wurtzite ZnO with Li on 16.7% of the cation sites and Al on 16.7% of the cation sites, stress-free, one quasi-random Zn32Li8Al8O48 cell, single domain | HSE06 (remark: the same calculation in r2SCAN+rVV10 missed its lab check) | piezo coefficient d33: 10.6 pm/V | piezo coefficient d31: -4.7 pm/V | piezo coefficient d15: -8.9 pm/V | effective piezoelectric coefficient d33,f of a clamped film along c: 6.33 pm/V
polar orthorhombic (Pca21) ZrO2 with Ca on 3.12% of the cation sites and Mo on 3.12% of the cation sites, stress-free, one quasi-random Zr30CaMoO64 cell, single domain, axis 1 the long one and 3 along the polarization as counted from fluorite | r2SCAN+rVV10 (remark: not checked against measurements) | piezo coefficient d33: -2.8 pm/V | piezo coefficient d31: -5.1 pm/V | piezo coefficient d32: -3.2 pm/V | piezo coefficient d15: -3.8 pm/V | piezo coefficient d24: 9.3 pm/V | effective piezoelectric coefficient d33,f of a clamped film along c: -5.24 pm/V
wurtzite Ga0.75Sc0.25N doped with 16.7% Lu on the cation sites, unstressed single-domain crystal, disorder represented by a single Ga28Sc12Lu8N48 quasirandom cell | PBEsol (remark: the same calculation in r2SCAN+rVV10 missed its lab check) | piezo coefficient d33: 27.0 pm/V | piezo coefficient d31: -10.0 pm/V | piezo coefficient d15: -3.3 pm/V | effective piezoelectric coefficient d33,f of a clamped film along c: 13.14 pm/V
wurtzite ZnO with Sn on 4.17% of the cation sites and compensating vacancies on 4.17% of the cation sites, stress-free, one quasi-random Zn44Sn2O48 cell, single domain | r2SCAN (remark: the same calculation in r2SCAN+rVV10 missed its lab check) | piezo coefficient d33: 20.2 pm/V | piezo coefficient d31: -8.0 pm/V | piezo coefficient d15: -11.4 pm/V | effective piezoelectric coefficient d33,f of a clamped film along c: 11.06 pm/V
Al,Gd-codoped polar orthorhombic (Pca2_1) Hf0.5Zr0.5O2 with Al on 6.25% and Gd on 6.25% of the cation sites and compensating vacancies on 3.12% of the O sites, mechanically free, single Hf14Zr14Al2Gd2O62 SQS, monodomain, long axis as 1, polarization as 3, sign of P taken from the fluorite reference | r2SCAN (remark: not checked against measurements; uncertain, as one strain is very soft; functionals disagree widely) | piezo coefficient d33: -5.3 pm/V
cadmium-doped HfO2 in the polar Pca2_1 phase, Cd on 9.38% of cation sites with compensating V_O on 4.69% of O sites, mechanically free, single Hf29Cd3O61 SQS, monodomain, long axis as 1, polarization as 3, sign of P taken from the fluorite reference | r2SCAN+rVV10 (remark: not checked against measurements) | piezo coefficient d33: -2.3 pm/V | piezo coefficient d31: 4.5 pm/V | piezo coefficient d32: -5.6 pm/V | piezo coefficient d15: 10.5 pm/V | piezo coefficient d24: 10.7 pm/V | effective piezoelectric coefficient d33,f of a clamped film along c: -2.83 pm/V
polar orthorhombic (Pca21) Hf0.5Zr0.5O2 with La on 6.25% of the cation sites, Si on 3.12% of the cation sites and compensating vacancies on 1.56% of the O sites, stress-free, one quasi-random Zr15Hf14La2SiO63 cell, single domain, axis 1 the long one and 3 along the polarization as counted from fluorite | PBEsol (remark: not checked against measurements) | piezo coefficient d33: -1.9 pm/V | piezo coefficient d31: -0.7 pm/V | piezo coefficient d32: -3.0 pm/V | piezo coefficient d15: 1.3 pm/V | piezo coefficient d24: 11.2 pm/V | effective piezoelectric coefficient d33,f of a clamped film along c: -3.27 pm/V
wurtzite GaN alloyed with Mg and Ti at 8.33% and 8.33% of the cation sites, respectively, unstressed single-domain crystal, disorder represented by a single Ga40Mg4Ti4N48 quasirandom cell | LDA (remark: the same calculation in r2SCAN+rVV10 missed its lab check) | piezo coefficient d33: 4.3 pm/V | piezo coefficient d31: -2.0 pm/V | piezo coefficient d15: -3.3 pm/V | effective piezoelectric coefficient d33,f of a clamped film along c: 3.06 pm/V